Simulation summary

compound, symmetry, system, method, electronic DOS in a window of about ±0.4 eV centered on the Fermi energy [states/eV per atom]
Ti6Rh7Al16, Fm-3m, "neutral Al vacancy (9-fold site), 29-atom cell", DFT-r2SCAN, 0.596
SrNiAs2, C2/c, "Ge_As center (4-fold site), 1 in 16", DFT-HSE06, 0.306
Ti6CN2, P42/mnm, "As_N center, 1 in 8", vdW-DF2, 0.613
LaRhPdSbAs, P4/nmm, "neutral Rh vacancy, 30-atom cell", MS-PBEl, 0.423